Task: estimate the r²SCAN result for orthorhombic Ga3 Nd2 Zn2 [Cmcm] (spin-orbit: if heavy).
Answer: ρ(300 K) for 8 nm × 8 nm wire (r2SCAN, SOC-corrected where applicable) 36.9 micro-ohm cm

Task: estimate the LDA result for tetragonal As1 B1 Si2 [I-42d].
Answer: reflectivity at 58.4 nm (TDDFT) 9.7 %, reflectivity at 30.4 nm (TDDFT) 0.24 %, inverse absorption coefficient α⁻¹ at 58.4 nm from time-dependent density functional theory 45.7 nm and inverse absorption coefficient α⁻¹ at 30.4 nm from time-dependent density functional theory 106.0 nm

Q: What does HSE06, on the structure from r²SCAN+U, of the electrons alone, at long wavelengths give for CaLaFeSbO6 [P21]?
A: The real part of the refractive index is 2.006 and the optical birefringence is 0.019.

Q: What does r²SCAN give for Ca4CrN4 [Pnma]?
A: The incompressibility is 69 GPa.

Q: What does r²SCAN give for Hf2Ti3N4 [P-3m1]?
A: The incompressibility is 242 GPa.

Q: What does r²SCAN+rVV10 give for orthorhombic Au1 K3 Sn4 [Pmmn]?
A: The phonon thermal conductivity κ_ph in the direction where it is highest, from the Boltzmann equation with r2SCAN at 300 K is 1.22 W m⁻¹ K⁻¹.

Task: estimate the AMSET without the carriers' screening of phonons (r²SCAN's bands fitted to HSE06's, with spin-orbit coupling) result for triclinic In1 Na3 O3 [P-1].
Answer: relative contribution of polar optical phonons to electron scattering in the pure crystal at 900 K 100 %, n-type power factor anisotropy at 900 K (AMSET, best-axis peak over worst-axis value at the same doping) 1.2, maximum n-type power factor along the best axis at 900 K (AMSET) 2.2 μW/(cm K²), electrical conductivity at an electron concentration of 10¹⁹ cm⁻³ and 900 K (AMSET) 9 S/cm and AMSET-calculated mobility at 900 K for an electron concentration of 10¹⁹ cm⁻³ 6 cm²/Vs

Task: estimate the r²SCAN, for the best-conducting or the mean polarisation result for monoclinic C3 Si1 V6 [P21/m] (remark: above a zero of ε1 at 1.11 eV that is too damped to count).
Answer: energy of the first plasmon for the polarisation of highest conductivity or averaged over polarisations 22.44 eV

Task: estimate the r²SCAN result for monoclinic Cu2 Ge1 S3 Se1 Zn1 [Cm].
Answer: ΔE_f -0.53 eV atom⁻¹

Q: What does r²SCAN give for orthorhombic O4 Sn1 Ti1 [Cmmm] (remark: without LO-TO splitting)?
A: The maximum zone-center phonon frequency (no LO-TO splitting) is 784 cm^-1.

Q: What does G0W0@r²SCAN give for tetragonal As4 Cd2 Si1 Sn1 [I-4]?
A: The electron Fermi-surface complexity factor from one-shot GW is 0.9, the G0W0 electron effective mass along the lightest direction is 0.06 m0, the maximum eigenvalue of the G0W0 electron effective mass tensor is 0.06 m0, the assured Fermi surface complexity factor for electrons from G0W0 is 0.9 and the assured m*_DOS,e (G₀W₀) is 0.05 m0.

Q: What does HSE06 give for tetragonal Ag2 Mg1 Se4 Si1 [I-4]?
A: The calculated energy gap is 2.20 eV.